Simulation summary

Crystal, Space group, System, Functional, Remark, Result
Bi5 Sb1 Se1 Te8, -, "free-standing 2D crystal, biaxial in-plane strain ε = -1%", revPBE+D3(BJ), -, theoretical bandgap energy 0.85 eV
PrMn3C2, P6/mmm, -, GGA-PBE, doubtful, density 8.475 g/cc; ⟨dNN⟩ 2.156 Å; unit-cell parameter a 5.209 Å; unit cell dimension c 2.750 Å; mean Mn-site bond distance (CN = 4) 2.037 Å